## Cl₂Mg₃O₆Te₂ [No. 12]
r2SCAN+rVV10 shifted to the HSE06 gap results
refractive index at 589 nm normal to the ab plane: 1.79
nb(589 nm): 1.86
RI at 589 nm (along a): 1.88

## MgTeO3·6H2O [R3]
HSE06 results
computed smallest direct band-gap energy Eg,dir: 5.88 eV
computed band gap in the presence of spin-orbit coupling: 5.69 eV
computed lowest direct bandgap including spin-orbit interaction: 5.73 eV

## Cr₂IrPt [No. 25]
r2SCAN results
shortest Cr–Ir distance: 2.67 angstrom
shortest Cr–Pt distance: 2.67 angstrom

## CdF₆InV [No. 5]
r2SCAN+U shifted to the HSE06 gap results
optical absorption edge at 1 μm⁻¹ (direct transitions only): 3.35 eV
computed absorption onset relative to the band gap: 0.12 eV
optical absorption edge at 10 μm⁻¹ (direct transitions only): 5.24 eV
direct absorption coefficient at 589 nm: 0.00 per μm
maximum theoretical PV efficiency for a 0.5-micrometer-thick absorber (direct absorption only): 1.4 %

## RuZn [No. 129]
r2SCAN results
cell volume per atom: 13.5 A^3/atom

## Hf2MoCo [P4/mmm]
r2SCAN results
G-modulus: 66.0 GPa
elastic modulus (E): 173 GPa
Poisson ratio: 0.31
ρ_calc: 12.5 g/cm3
inverse volume compressibility: 155 GPa
universal anisotropy index A^U: 0.15

## MgCr2O2(PO4)2 [P-1]
HSE06 results
computed smallest direct band-gap energy Eg,dir: 1.63 eV

## PuRuAsH2 [Cmcm]
r2SCAN results
(ρλ)_max (worst transport axis): 55.2 ×10⁻¹⁶ Ω m²
spin polarization P of the electric current: -45 %

## CFe₂RuSc [No. 123]
r2SCAN results
imaginary part of the dielectric constant due to interband transitions at 3 eV: 18
imaginary part of the dielectric constant due to interband transitions at 5 eV: 9.6

## C₁₃H₉Cu₂IN₄ [No. 11]
r2SCAN+rVV10 results
average QTAIM charge of Cu: 0.61 e
average QTAIM charge of C: 0.22 e
average QTAIM charge of N: -1.06 e
average QTAIM charge of H: 0.09 e
average QTAIM charge of I: -0.57 e

## AgCaLaMg [No. 216]
r2SCAN results
ε1 at 633 nm: -3.0
Im(ε) at 633 nm: 10

## Y4C2TeSe [P-6m2]
r2SCAN results
4d-projected electron count per Y site in the occupied bands: 1.9
2p-projected electron count per C site in the occupied bands: 3.4
band center ε_2p − EF of occupied C states: -1.56 eV
5s-projected electron count per Te site in the occupied bands: 1.6
band center ε_5s − EF of occupied Te states: -11.42 eV
5p-projected electron count per Te site in the occupied bands: 4.6

## BiO₉Ta₃ [No. 11]
GW (G0W0 from r2SCAN) results
computed smallest direct band-gap energy Eg,dir: 4.60 eV
quasiparticle residue at the top of the valence band: 0.77
QP renormalization factor Z_CBM: 0.80
computed band gap in the presence of spin-orbit coupling: 4.42 eV
computed lowest direct bandgap including spin-orbit interaction: 4.42 eV

## MnPd₄Ti₃ [No. 123]
r2SCAN results
computed band-gap energy: 0.00 eV

## Mo12Al3Si [Pmmm]
r2SCAN results
L* (CIELAB colour): 81
CIELAB a*: -1
b*: 2
chroma C*: 3

## MgO₆RuSb [No. 102]
r2SCAN results
average QTAIM charge of Mg: 1.77 e
average QTAIM charge of Ru: 2.22 e
average QTAIM charge of Sb: 3.09 e
average QTAIM charge of O: -1.18 e

## AgMg₅Zn₄ [No. 123]
r2SCAN results
cell volume per atom: 17.5 A^3/atom

## Cs₇Fe₂O₈ [No. 14]
r2SCAN+U results
valence band effective density of states Nv at 300 K: 4.8e+20 cm^-3
valence-band separation Ev1 − Ev2 within the VBM spin channel: 0.00 eV
magnitude of the VBM offset between spin channels: 0.69 eV

## Na₂S₆Tm₂U [No. 12]
r2SCAN results
cell volume per atom: 24.5 A^3/atom

## CsTlRuO4 [I-4]
HSE06 results
computed band-gap energy: 2.22 eV

## Ga₂Ru₃Zr [No. 164], 99Ru Mössbauer parameters
r2SCAN results
⟨δ⟩ relative to Ru metal: -0.48 mm/s

## Hf2Co2Ir2InAl [P-4m2]
r2SCAN results
shortest Hf–Ir distance: 2.68 angstrom
shortest Ir–Al distance: 2.68 angstrom
shortest Hf–Co distance: 2.69 angstrom
shortest Co–In distance: 2.76 angstrom

## Pd₂Sr₂Zn [No. 71]
r2SCAN results
elastic stiffness C11: 103 GPa
elastic stiffness C12: 49.2 GPa
elastic stiffness C13: 34.6 GPa
elastic stiffness C22: 86.5 GPa
elastic stiffness C23: 28.9 GPa
elastic stiffness C33: 84.3 GPa

## AuCIrLa₂ [No. 123]
r2SCAN results
5d-projected electron count per Au site in the occupied bands: 9.6
band center ε_5d − EF of occupied Au states: -4.77 eV
2p-projected electron count per C site in the occupied bands: 3.2
band center ε_2p − EF of occupied C states: -3.71 eV